Computed values

formula & case & functional & remark & result \\
\hline
AlN (wurtzite), Ga content 12.5% and Lu content 12.5% of cation sites & zero pressure, one Al36Ga6Lu6N48 SQS, single-domain state & HSE06 hybrid DFT & not checked against measurements & 33 component of the piezoelectric stress tensor e 1.63 C m⁻²; 31 component of the piezoelectric stress tensor e -0.62 C m⁻²; 15 component of the piezoelectric stress tensor e -0.33 C m⁻²; e31,f piezoelectric coefficient of a substrate-clamped film -1.25 C m⁻² \\
wurtzite Al0.67Sc0.33N with Gd on 4.17% of the cation sites & stress-free, one quasi-random Al30Sc16Gd2N48 cell, single domain & r2SCAN meta-GGA & not checked against measurements & 33 component of the piezoelectric stress tensor e 2.47 C m⁻²; 31 component of the piezoelectric stress tensor e -0.71 C m⁻²; 15 component of the piezoelectric stress tensor e -0.24 C m⁻²; e31,f piezoelectric coefficient of a substrate-clamped film -2.29 C m⁻² \\
AlN (wurtzite), Zn content 25% and Sn content 25% of cation sites & zero pressure, one Al24Zn12Sn12N48 SQS, single-domain state & HSE06 hybrid DFT & not checked against measurements & 33 component of the piezoelectric stress tensor e 1.32 C m⁻²; 31 component of the piezoelectric stress tensor e -0.54 C m⁻²; 15 component of the piezoelectric stress tensor e -0.37 C m⁻²; e31,f piezoelectric coefficient of a substrate-clamped film -0.95 C m⁻² \\
wurtzite AlN with Mg on 8.33% of the cation sites and Zr on 8.33% of the cation sites & (0001) film at +2% biaxial strain, one quasi-random Al40Mg4Zr4N48 cell, single domain & r2SCAN+rVV10 & not checked against measurements & 33 component of the piezoelectric stress tensor e 2.44 C m⁻²; 31 component of the piezoelectric stress tensor e -0.56 C m⁻²; 15 component of the piezoelectric stress tensor e -0.19 C m⁻²; e31,f piezoelectric coefficient of a substrate-clamped film -1.69 C m⁻² \\
AlN (wurtzite), B content 4.17% and Lu content 4.17% of cation sites & zero pressure, one Al44B2Lu2N48 SQS, single-domain state & DFT-LDA & not checked against measurements & 33 component of the piezoelectric stress tensor e 1.66 C m⁻²; 31 component of the piezoelectric stress tensor e -0.64 C m⁻²; 15 component of the piezoelectric stress tensor e -0.35 C m⁻²; e31,f piezoelectric coefficient of a substrate-clamped film -1.20 C m⁻² \\
wurtzite AlN with Sr on 4.17% of the cation sites and Ti on 4.17% of the cation sites & stress-free, one quasi-random Al44Sr2Ti2N48 cell, single domain & HSE06 hybrid DFT & not checked against measurements & 33 component of the piezoelectric stress tensor e 1.64 C m⁻²; 31 component of the piezoelectric stress tensor e -0.52 C m⁻²; 15 component of the piezoelectric stress tensor e -0.34 C m⁻²; e31,f piezoelectric coefficient of a substrate-clamped film -1.09 C m⁻² \\
wurtzite-structure GaN with 25% of its cation sites occupied by Y & zero pressure, one Ga36Y12N48 SQS, single-domain state & r2SCAN+rVV10 & not checked against measurements & 33 component of the piezoelectric stress tensor e 1.66 C m⁻²; 31 component of the piezoelectric stress tensor e -0.66 C m⁻²; 15 component of the piezoelectric stress tensor e -0.37 C m⁻²; e31,f piezoelectric coefficient of a substrate-clamped film -1.43 C m⁻² \\
Ti-doped polar orthorhombic HfO2 (Pca2₁) with Ti on 12.5% of cation sites & cell and ions relaxed to zero stress, single Hf28Ti4O64 SQS cell, single-domain state, 1 along the long axis, 3 along P measured from the fluorite phase & DFT-LDA & not checked against measurements; functionals disagree widely & 33 component of the piezoelectric stress tensor e -1.57 C m⁻² \\
HfO2 in space group Pca2₁ (No. 29) & monodomain (011) film at a biaxial strain of -1%, Voigt axes set with 1 on the long axis and 3 on the polarization vector counted from the fluorite structure & GGA-PBEsol & not checked against measurements & 33 component of the piezoelectric stress tensor e -1.32 C m⁻²; 31 component of the piezoelectric stress tensor e -1.20 C m⁻²; 32 component of the piezoelectric stress tensor e -1.30 C m⁻²; 15 component of the piezoelectric stress tensor e -0.12 C m⁻²; 24 component of the piezoelectric stress tensor e 0.75 C m⁻² \\
12.5 cat% Al-doped polar orthorhombic HfO2 (Pca21) with charge-compensating vacancies on 3.12% of the oxygen sites and dopants sequentially filling neighboring cation layers perpendicular to the c axis & no applied stress, Hf28Al4O62 model cell, single-domain crystal, axis convention: 1 the longest axis, 3 parallel to P on the fluorite-referenced branch & DFT-LDA & not checked against measurements & 33 component of the piezoelectric stress tensor e -1.09 C m⁻²; 31 component of the piezoelectric stress tensor e -1.40 C m⁻²; 32 component of the piezoelectric stress tensor e -1.17 C m⁻²; 15 component of the piezoelectric stress tensor e -0.21 C m⁻²; 24 component of the piezoelectric stress tensor e 0.87 C m⁻² \\
polar orthorhombic ZrO2 (space group Pca2_1) with compensating V_O on 3.12% of O sites and Y on 12.5% of cation sites, the dopants filling adjacent cation planes normal to the b axis in turn & no applied stress, Zr28Y4O62 model cell, single-domain crystal, axis convention: 1 the longest axis, 3 parallel to P on the fluorite-referenced branch & GGA-PBEsol & not checked against measurements; the polar phase is strongly distorted; functionals disagree widely & 33 component of the piezoelectric stress tensor e -0.38 C m⁻² \\
wurtzite AlN with Zn on 12.5% of the cation sites and Mo on 4.17% of the cation sites & stress-free, one quasi-random Al40Zn6Mo2N48 cell, single domain & GGA-PBEsol & not checked against measurements; the gap is narrow, which makes responses unsure & 33 component of the piezoelectric stress tensor e 1.68 C m⁻²; 31 component of the piezoelectric stress tensor e -0.61 C m⁻²; 15 component of the piezoelectric stress tensor e -0.30 C m⁻²; e31,f piezoelectric coefficient of a substrate-clamped film -1.22 C m⁻² \\
polar orthorhombic (Pca21) Hf0.5Zr0.5O2 & (101) film at -2% biaxial strain, one quasi-random Hf16Zr16O64 cell, single domain, axis 1 the long one and 3 along the polarization as counted from fluorite & r2SCAN+rVV10 & not checked against measurements & 33 component of the piezoelectric stress tensor e -1.83 C m⁻²; 31 component of the piezoelectric stress tensor e -1.45 C m⁻²; 32 component of the piezoelectric stress tensor e -2.01 C m⁻²; 15 component of the piezoelectric stress tensor e -0.24 C m⁻²; 24 component of the piezoelectric stress tensor e 0.66 C m⁻² \\
AlN (wurtzite), Mg content 25% and V content 12.5% of cation sites & zero pressure, one Al30Mg12V6N48 SQS, single-domain state & r2SCAN meta-GGA & not checked against measurements; the gap is narrow, which makes responses unsure & 33 component of the piezoelectric stress tensor e 1.64 C m⁻²; 31 component of the piezoelectric stress tensor e -0.51 C m⁻²; 15 component of the piezoelectric stress tensor e -0.19 C m⁻²; e31,f piezoelectric coefficient of a substrate-clamped film -1.22 C m⁻² \\
polar orthorhombic (Pca21) ZrO2 with Ba on 6.25% of the cation sites and compensating vacancies on 3.12% of the O sites & Zr30Ba2O62 SQS (one configuration), (111) film, in-plane strain 0% biaxial, single domain, long axis labelled 1, polarization axis labelled 3 with its sense taken from the fluorite parent & r2SCAN+rVV10 & not checked against measurements & 33 component of the piezoelectric stress tensor e -1.75 C m⁻²; 31 component of the piezoelectric stress tensor e -1.60 C m⁻²; 32 component of the piezoelectric stress tensor e -2.32 C m⁻²; 15 component of the piezoelectric stress tensor e -0.33 C m⁻²; 24 component of the piezoelectric stress tensor e 0.52 C m⁻² \\
polar orthorhombic (Pca21) Hf0.5Zr0.5O2 with Gd on 12.5% of the cation sites and compensating vacancies on 3.12% of the O sites & Hf14Zr14Gd4O62 SQS (one configuration), (111) film, in-plane strain +2% biaxial, single domain, long axis labelled 1, polarization axis labelled 3 with its sense taken from the fluorite parent & r2SCAN meta-GGA & not checked against measurements; the polar phase is strongly distorted; functionals disagree widely & 33 component of the piezoelectric stress tensor e -0.58 C m⁻² \\
wurtzite-structure GaN with 4.17% of its cation sites occupied by Lu & zero pressure, one Ga46Lu2N48 SQS, single-domain state & HSE06 hybrid DFT & not checked against measurements & 33 component of the piezoelectric stress tensor e 0.86 C m⁻²; 31 component of the piezoelectric stress tensor e -0.43 C m⁻²; 15 component of the piezoelectric stress tensor e -0.30 C m⁻²; e31,f piezoelectric coefficient of a substrate-clamped film -0.67 C m⁻² \\
polar orthorhombic Hf0.5Zr0.5O2 (space group Pca2_1) with 6.25% of the cations replaced by Al and 6.25% by Ta & cell and ions relaxed to zero stress, single Hf14Zr14Al2Ta2O64 SQS cell, single-domain state, 1 along the long axis, 3 along P measured from the fluorite phase & DFT-LDA & not checked against measurements & 33 component of the piezoelectric stress tensor e -1.71 C m⁻²; 31 component of the piezoelectric stress tensor e -1.78 C m⁻²; 32 component of the piezoelectric stress tensor e -1.66 C m⁻²; 15 component of the piezoelectric stress tensor e -0.28 C m⁻²; 24 component of the piezoelectric stress tensor e 0.80 C m⁻² \\
cation-deficient wurtzite ZnO with 2.08% of cation sites vacant to compensate Hf on 2.08% of cation sites & zero pressure, one Zn46HfO48 SQS, single-domain state & r2SCAN meta-GGA & not checked against measurements & 33 component of the piezoelectric stress tensor e 1.47 C m⁻²; 31 component of the piezoelectric stress tensor e -0.54 C m⁻²; 15 component of the piezoelectric stress tensor e -0.46 C m⁻²; e31,f piezoelectric coefficient of a substrate-clamped film -1.34 C m⁻² \\
Ce-doped polar orthorhombic Hf0.5Zr0.5O2 (Pca2₁) with Ce on 6.25% of cation sites & Hf15Zr15Ce2O64 SQS (one configuration), (111) film, in-plane strain 0% biaxial, single domain, long axis labelled 1, polarization axis labelled 3 with its sense taken from the fluorite parent & r2SCAN+rVV10 & not checked against measurements & 33 component of the piezoelectric stress tensor e -1.56 C m⁻²; 31 component of the piezoelectric stress tensor e -1.56 C m⁻²; 32 component of the piezoelectric stress tensor e -1.64 C m⁻²; 15 component of the piezoelectric stress tensor e -0.20 C m⁻²; 24 component of the piezoelectric stress tensor e 0.69 C m⁻² \\
wurtzite-phase AlN & single-domain (0001) epitaxial film, +3% in-plane biaxial strain & DFT-LDA & not checked against measurements & 33 component of the piezoelectric stress tensor e 2.32 C m⁻²; 31 component of the piezoelectric stress tensor e -0.52 C m⁻²; 15 component of the piezoelectric stress tensor e -0.17 C m⁻²; e31,f piezoelectric coefficient of a substrate-clamped film -1.45 C m⁻² \\
polar orthorhombic (Pca21) HfO2 with Sr on 6.25% of the cation sites and compensating vacancies on 3.12% of the O sites & (001) film at 0% biaxial strain, one quasi-random Hf30Sr2O62 cell, single domain, axis 1 the long one and 3 along the polarization as counted from fluorite & r2SCAN+rVV10 & not checked against measurements & 33 component of the piezoelectric stress tensor e -1.39 C m⁻²; 31 component of the piezoelectric stress tensor e -1.34 C m⁻²; 32 component of the piezoelectric stress tensor e -1.65 C m⁻²; 15 component of the piezoelectric stress tensor e -0.29 C m⁻²; 24 component of the piezoelectric stress tensor e 0.47 C m⁻² \\
polar orthorhombic (Pca21) HfO2 with uncompensated vacancies on 3.12% of the O sites & (001) film at +2% biaxial strain, Hf32O62 cell, single domain, axis 1 the long one and 3 along the polarization as counted from fluorite & r2SCAN meta-GGA & not checked against measurements & 33 component of the piezoelectric stress tensor e -2.14 C m⁻²; 31 component of the piezoelectric stress tensor e -2.96 C m⁻²; 32 component of the piezoelectric stress tensor e -1.76 C m⁻²; 15 component of the piezoelectric stress tensor e -0.57 C m⁻²; 24 component of the piezoelectric stress tensor e 0.44 C m⁻² \\
wurtzite Zn0.67Mg0.33O with Ce on 4.17% of the cation sites and compensating vacancies on 4.17% of the cation sites & stress-free, one quasi-random Zn28Mg16Ce2O48 cell, single domain & HSE06 hybrid DFT & not checked against measurements & 33 component of the piezoelectric stress tensor e 1.41 C m⁻²; 31 component of the piezoelectric stress tensor e -0.40 C m⁻²; 15 component of the piezoelectric stress tensor e -0.33 C m⁻²; e31,f piezoelectric coefficient of a substrate-clamped film -1.22 C m⁻² \\